Simulation summary

crystal; symmetry; case; theory; remark; result
ring-closed CH(SiI₃)CHCHCHCH adsorbed on the silicon-terminated (110) face of Mo₅Si₃; -; -; rev-vdW-DF2; "this method missed its lab check on binding energies; some starts fell apart, so it may be short-lived"; "harmonic-oscillator adsorption free energy at 10 Pa, 200 °C -0.26 eV; harmonic-oscillator adsorption free energy at 10 Pa, 300 °C 0.08 eV; harmonic-oscillator adsorption free energy at 10 Pa, 400 °C 0.41 eV"
AlN(0001) covered with H; -; neutral P atom on N's site, θ(H) = 3/4 of atop sites, 1.00 nm² surface cell; rev-vdW-DF2//r2SCAN+rVV10; "r2SCAN+rVV10 missed its lab check; includes a rearrangement of the surface"; segregation energy from the sixth atomic layer to the second atomic layer (negative if favourable) -1.99 eV
Cu(110) clean surface; -; reaction H2O → OH* + H* (dissociative adsorption), cell cross-section 1.08 nm² parallel to the surface; RPBE//r2SCAN+rVV10; not checked against measurements; "adsorption energy before reaction, E(adsorbed) − E(separated) -0.11 eV; reaction energy with the separated reactants as the zero of energy, to the product 0.01 eV; energy of reaction from isolated reactants to product, at the best site identified -0.06 eV"
MgO; Fm-3m; B on Mg's site next to a vacancy of O, charge +1, Cs symmetry, local vibrational mode: the highest of 2, an asymmetric O-B-O stretch; r²SCAN; its lab check passed, but had no case like this; change in harmonic wavenumber when the defect's boron-11 atom is replaced by boron-10 33.2 cm-1
W on Hf's site near the interface of amorphous HfO2 on amorphous SiO2; -; 0.3 Å into the amorphous HfO2 from interface 2, at a site bonded to 7 O, Fermi level at the VBM of amorphous HfO2, against bcc W and hcp Hf; HISS; "one site in one model; a hybrid's energy for a metal is a doubtful reference; not checked against measurements"; "formation energy, charge state 0 6.23 eV; formation energy, charge state -1 10.89 eV"
TiB₂ (titanium diboride); P6/mmm; boron-site beryllium (Be(B)), chemical-potential range limited by precipitation of the pure elements or by vacancies forming spontaneously, without other compounds as competing phases; PBEsol on r2SCAN geometries; "not checked against measurements; may not be converged with the cell's size"; "solution energy of Be under Ti-rich conditions, relative to bulk Be -0.29 eV; solution energy of Be under B-rich conditions, relative to bulk Be 1.40 eV"
zinc-blende ZnS; -; sodium-aluminum pair (Na(Zn)–Al(Zn)), charge 0, atom: S with 1 Al at 2.22 Å, 2 Zn at 2.34 Å and 1 Na at 2.58 Å, 2.2 Å from the defect; PBEsol ΔSCF on r2SCAN geometries; such values missed their lab check, which had only other elements; EB(S 2p) − EB(S 2p, perfect crystal) -0.11 eV
interface of SiO₂ on Si₀.₅Ge₀.₅(001) (strained to match Si) with a nearby Si dangling bond whose three back bonds go to Ge, O and Si; -; 0.7 Å into the Si0.5Ge0.5 from interface 2, total charge 0, reaction: Si• + H2O → Si-OH + H; HSE; "one path at one site in one model; the bonds that change differ from those named; the released atom ends up bonded, not free; only one step of a longer route, starting from an intermediate; not checked against measurements"; reverse barrier 0.77 eV
a-SiO₂ surface, OH coverage 4.1 nm⁻²; -; etch step (*O)3Si(OH) + HF(g) + HF(g) → (*O)2SiF(OH) + *OH + HF(g) (HF breaking the Si-O back bond, with a second HF as the proton's relay), initial Si site coordination: 4 O at 1.60/1.63/1.64/1.64 Å, A_cell = 1.45 nm²; transition-state theory on ωB97M-V//r2SCAN+rVV10; "r2SCAN+rVV10 missed its lab check on barriers; one patch of a glass that a learned potential made; one site of one small amorphous model; the surface is metastable, as it has a lower form"; "log10 of the first-order rate constant in s⁻¹ for reaction of the adsorbed reactant at 25 °C -9.3; log10 of the first-order rate constant in s⁻¹ for reaction of the adsorbed reactant at 250 °C -0.2; log10 of the first-order rate constant in s⁻¹ for reaction of the adsorbed reactant at 600 °C 4.7"
(111)-oriented SrF₂ surface; -; reaction Sr* + 2 F* + SiBr4(g) → Sr vacancy + SrFBr(g) + SiFBr3(g) at a top Sr atom (originally bonded to 7 F), simulation cell with a 1.29 nm² cross-section parallel to the surface; r2SCAN+rVV10; this method missed its lab check on which materials etch; energy of the overall reaction per atom removed 5.78 eV
amorphous In-Ga-Zn oxide (In:Ga:Zn = 1:3:2); -; O atom (bonded to 2 Ga and 1 Zn at 1.85 to 2.19 Å), defect-free, quenched sample 8; HSE06 on r2SCAN geometries; "such values missed their lab check; a learned potential made the glass"; ¹⁷O quadrupolar coupling constant C_Q -3.46 MHz
ZrC (zirconium carbide); Fm3̄m; vacancy-mediated migration of zinc, on the Zr sublattice, in a pair with one Zr vacancy; PBEsol on r2SCAN geometries; "the same calculation in r2SCAN missed its lab check; a lower path may be missing"; Q at fixed vacancy concentration 1.27 eV
monoclinic hafnium oxide; -; nitrogen-titanium pair (Nᵢ–Ti(Hf)), total magnetic moment 1 μB for q = 0 and 0 μB for q = -1; DD-r2SCAN; "one charge is never the lowest (negative U); the host also self-traps holes; such values missed their lab check"; "vertical emission energy for radiative hole capture at charge state -1 1.49 eV; vertical valence-band-to-defect transition energy, initial charge 0 4.62 eV"
oxygen vacancy near the Al₂SiO₅/GaN(0001) interface; -; 3.0 Å into the amorphous Al2SiO5 from interface 1, the Ga face, (0001), of GaN against Al2SiO5, total charge 0, reaction: the O vacancy + H2 → 2 H on its cations; RPBE; "one path at one site in one model; may include a change elsewhere in the stack; not checked against measurements"; "forward reaction barrier 0.93 eV; reverse barrier 1.30 eV; reaction energy, ΔE -0.37 eV"
the reaction Al(N(CH3)2)Cl* → AlCl* + N(CH3)2* on Al-terminated NiAl(100); -; -; harmonic transition-state theory on RPBE//rev-vdW-DF2; -; "log₁₀ of the forward rate constant kf (s⁻¹) at 200 °C 5.7; log₁₀ of the forward rate constant kf (s⁻¹) at 300 °C 7.1; log₁₀ of the forward rate constant kf (s⁻¹) at 400 °C 8.0; log10(k_rev/s⁻¹) at 300 °C, per site at unit coverages 4.0"
ferroelectric LiTaO3; R3c; Pb on Li's site; HSE; this charge state isn't settled; "closest lead–oxygen distance, charge state +3 2.08 Å; off-center displacement of Pb (charge state +3) 0.07 Å; closest lead–oxygen distance, charge state +1 2.30 Å; off-center displacement of Pb (charge state +1) 0.42 Å"
TiSi2; Fddd; I trapped at a vacancy of Ti, I next to 4 Ti and 10 Si, one Si atom moved from its own site to a site of Ti, including the vacancy's formation, I taken from HI with release of H2, removed Ti referred to the pure element; PBEsol on rescaled r2SCAN geometries; not checked against measurements; "solution energy E_sol excluding zero-point energy 5.90 eV; E_sol incl. r2SCAN ZPE 5.92 eV"
clean In₀.₅Ga₀.₅As(110); -; "etch step *InCl + HCl(g) → *InCl-Cl + H (on 1 As) (HCl splitting its H-Cl bond; once the site has reacted with 1 HCl), computational cell spanning 1.46 nm² in the surface plane"; r2SCAN+rVV10; "its k-points omit Γ, so the gap may be too wide; the alloy is an ordered stand-in"; "pre-reaction highest occupied energy level of the slab with respect to vacuum -5.68 eV; E_LUMO − E_vac of the slab before reaction -4.03 eV"
tetragonal (P42/nmc) ZrO2 with Ca on 6.25% of the cation sites and compensating vacancies on 3.12% of the O sites; -; clamped to the polar phase's (001) plane at +2% biaxial strain, in its own lowest orientation, one quasi-random Zr30Ca2O62 cell; GGA-PBEsol; "the same calculation in r2SCAN+rVV10 missed its lab check; the polar phase is strongly distorted; the tetragonal cell is distorted, and is tetragonal only on average"; relative energy with respect to the ferroelectric Pca2_1 film 7.7 meV per formula unit
MoF₆ on Si-terminated tetragonal MoSi₂(112) with 7.3 preadsorbed F atoms per nm²; -; 1.24 nm² of surface per periodic cell; r2SCAN+rVV10//rev-vdW-DF2; "the same calculation in rev-vdW-DF2 missed its lab check on clean surfaces; the surface itself rearranges; the layer rearranges into a higher form than its reference, and a lower one may exist; may include a further rebuilding of the surface"; adsorption energy E_ads (negative = bound) -1.38 eV
Ga-site vacancy close to the interface of SiO₂ on the polar GaN faces; -; 0.6 Å into the GaN from interface 1, the Ga face, (0001), of GaN against SiO2, at a site bonded to 3 N + 1 O, Fermi level at the VBM of GaN, against α-Ga; HSE; "one site in one model; includes a wider rearrangement of the stack; a hybrid's energy for a metal is a doubtful reference; not checked against measurements"; "formation energy, charge state +4 1.06 eV; formation energy, charge state +1 2.97 eV; formation energy, charge state -2 11.00 eV"
ordered Ga₀.₁₂₅Al₀.₈₇₅N; Cm; gallium-site strontium (Sr(Ga)), ordered phase of the alloy; DD-RSH-CAM; "a lower state may be missing; a further charge may be stable; this method missed its lab check"; "highest stable charge q 2 e; q_min (lowest stable charge state) -1 e"
a-SiCN:H with 21 at.% H (modeled as Si₄₆N₃₂C₂₆H₂₈); -; reaction Si-C + H2 → Si-H + H-C of one molecule with one Si-C bond, 2.09 Å bond selected for a low-energy activated complex, first shell of 2 N and 2 C for the attacked Si, 1 H and 3 Si for the leaving C, Si–C–neighbor angles 101°, 111°, 129°; transition-state theory on r2SCAN+rVV10; "not checked against measurements; the glass is a bond-switching model; other bonds change too; no tunnelling or back reaction"; "base-10 logarithm of the ZPE-inclusive rate prefactor in s⁻¹ at 25 °C 13.3; base-10 logarithm of the ZPE-inclusive rate prefactor in s⁻¹ at 400 °C 12.9; base-10 logarithm of the ZPE-inclusive rate prefactor in s⁻¹ at 900 °C 12.7"
additional Sr atom in organosilicate glass (SiCOH) containing one CH3 group for every three Si; -; averaged over the lowest-energy site in each cell; PBEsol on r2SCAN geometries; "not checked against measurements; the glass is a bond-switching model"; transition level (2+/0) above Ev 3.42 eV